Computed values

According to DFT-PBEsol, the (10-10) surface plane of Y3Pt2AuZn3 in P-62m (thickness t = 6.3 Å) has a density of states N(E) averaged over approximately EF ± 0.2 eV of 0.629 states/eV per atom.
According to r²SCAN+SOC, AuBi in P6_3/mmc has a density of states N(E) averaged over approximately EF ± 0.4 eV of 0.397 states/eV per atom.